First-principles data

Calculations on a surface Cu atom (bonded to 9 Cu, and to Zn of the adsorbate; level with the adsorbate-free surface's top heavy atom; one of 3 alike) beside intact adsorbed ZnCl2 on clean Cu(111) surface (surface concentration Γ = 1.14 nm⁻²) with RPBE ΔSCF on r²SCAN+rVV10 geometries (remark: its lab check passed, but had no case like this; at best metastable, as a reacted form is lower) yield a core-level Cu 2p3/2 binding energy (from the Fermi level, calibrated to one measured line) of 932.72 eV and a core-level Cu 2p3/2 binding-energy shift (relative to the substrate's own line) of -0.09 eV.